Within DFT-HSE06, O interstitial in amorphous In-Ga-Zn-O (In:Ga:Zn = 1:2:1) (mean over 3 sites with 2 Ga + 1 Zn around the defect's anion) (remark: a learned potential made the glass; not checked against measurements; it may sooner change its charge at some sites; a lower hop is often missed) is found to have a lowest single-hop barrier (charge -2, the spare oxide ion moves on) of 0.78 eV.